First-principles data

Q: What does DFT (r2SCAN) give for a Ga atom (bonded to 4 O; 3.76 Å from the defect) at an O vacancy (charge 0; the missing O was bonded to 2 Ga and 1 Zn; nearest metals Ga at 1.4 Å, Zn at 1.8 Å, Ga at 2.1 Å, Ga at 3.3 Å and Zn at 3.3 Å) in amorphous Ga-Zn oxide (Ga:Zn = 1:1) (remark: such values missed their lab check; a learned potential made the glass)?
A: The NQCC C_Q for Ga-71 is 14.2 MHz and the EFG asymmetry parameter η is 0.40.

Q: What does HSE06 on r2SCAN geometries give for a Ga atom (bonded to 5 O; 3.14 Å from the defect) at an O vacancy holding two H (charge 0; as two H on metals; the missing O was bonded to 1 Ga and 2 Zn; nearest metals Zn at 1.5 Å, Zn at 2.7 Å, Zn at 2.8 Å, Zn at 3.5 Å and Ga at 3.5 Å) in InGaZnO₄ in the amorphous state (remark: such values missed their lab check; a learned potential made the glass; the structure isn't a minimum in HSE06; includes a lasting rearrangement of the glass)?
A: The NQCC C_Q for Ga-71 is -13.9 MHz.

Q: What does HSE06 on r2SCAN geometries give for a Ga atom (bonded to 4 O; to 5 O without the defect; 2.30 Å from the defect) at an O vacancy (charge +2; the missing O was bonded to 1 In and 2 Ga; nearest metals Ga at 2.0 Å, In at 2.1 Å, Ga at 2.3 Å, Zn at 2.7 Å and In at 3.4 Å) in amorphous In-Ga-Zn-O (In:Ga:Zn = 3:1:1) (remark: such values missed their lab check; a learned potential made the glass)?
A: The NQCC C_Q for Ga-71 is -14.4 MHz.

Q: What does HSE06 on r2SCAN geometries give for a Ga atom (neighbours O at 1.84, 1.92, 1.96 and 1.99 Å; H at 1.80 Å; nearest metal Zn at 2.87 Å; 1.8 Å from the defect) at an O vacancy holding one H (charge +1; as H on metal; the missing O was bonded to 2 In and 1 Ga; nearest metals Ga at 1.8 Å, In at 2.1 Å, In at 2.2 Å, Ga at 3.1 Å and Ga at 3.2 Å) in amorphous In-Ga-Zn oxide (In:Ga:Zn = 1:3:2) (remark: such values missed their lab check; a learned potential made the glass)?
A: The NQCC C_Q for Ga-71 is 8.6 MHz and the EFG asymmetry parameter η is 0.67.

Q: What does HSE06 on r2SCAN geometries give for a Ga atom (bonded to 5 O; 2.42 Å from the defect) at an O vacancy (charge +2; the missing O was bonded to 2 In, 1 Ga and 1 Zn; nearest metals In at 2.1 Å, Zn at 2.4 Å, Ga at 2.4 Å, In at 2.7 Å and In at 3.5 Å) in amorphous In-Ga-Zn-O (In:Ga:Zn = 2:1:1) (remark: such values missed their lab check; a learned potential made the glass; the structure isn't a minimum in HSE06)?
A: The NQCC C_Q for Ga-71 is -20.6 MHz.

Q: What does HSE06 on r2SCAN geometries give for a Ga atom (bonded to 4 O at 1.84 to 1.85 Å) in amorphous ternary oxide containing indium and gallium in a mole ratio of 1 to 1 (defect-free, quenched sample 3) (remark: such values missed their lab check; a learned potential made the glass)?
A: The NQCC C_Q for Ga-71 is -12.7 MHz.

Task: estimate the DFT (r2SCAN) result for a Ga atom (bonded to 4 O at 1.81 to 1.92 Å) in amorphous In-Ga-Zn-O (In:Ga:Zn = 1:2:1) (defect-free, quenched sample 1) (remark: such values missed their lab check; a learned potential made the glass; the sign means little, as η is near 1).
Answer: NQCC C_Q for Ga-71 20.6 MHz and EFG asymmetry parameter η 0.90

Task: estimate the DFT (r2SCAN) result for a Ga atom (bonded to 4 O; 3.39 Å from the defect) at interstitial H (charge +1; as a hydroxyl; nearest metals Ga at 2.3 Å, In at 2.5 Å, In at 2.5 Å, Ga at 2.7 Å and Ga at 2.9 Å) in amorphous In-Ga oxide (In:Ga = 1:2) (remark: such values missed their lab check; a learned potential made the glass).
Answer: NQCC C_Q for Ga-71 23.2 MHz and EFG asymmetry parameter η 0.48